{"compound": "Li8SiGeO8", "space_group": "Amm2", "system": "uniaxial strain ε = +1.6% along [010]", "method": "rigid-ion Morse (force field)", "elastic strain energy [meV per atom]": 0.912, "uniaxial stress (tension positive) [GPa]": 1.938}